Compound, Case, Functional, Si-N WBO (bond to leaving group), IAO partial charge of the central Si [e], Intrinsic atomic orbital (IAO) charge of the departing nitrogen [e]
the third transition state in the aqueous cleavage of the Si-N bond of Si(NH2)2F-NH2 (a cluster model of silicon nitride) by acid hydrolysis with H3O⁺, "3 further explicit waters, etchant at 1 mol/L, associative path; at this point: 2 H transfers", ωB97M-V/SMD//B3LYP-D4, 0.42, 1.82, -0.77